Simulation summary

Crystal & Space group & Method & Electronic density of states near the Fermi level (within about 0.2 eV) [states/eV per atom] \\
\hline
IrPt2NiAl4 & Cmmm & DFT (PBEsol) & 0.346 \\
Ru4LiGaGe2 & P4/mmm & LDA (VWN) & 0.865 \\